Cd$_{2}$GaSbS$_{2}$ (Cmc2$_{1}$) by HSE06 => calculated E$_{gap}$ 0.83 eV